{"formula": "LaCu2Sb2", "sg": "Cmme", "case": "Pb substituting for Sb (5-fold site), 1 in 12", "xc": "HSE06", "remark": "doubtful: it includes the strain energy of another functional's geometry", "substitution energy [eV]": 0.71}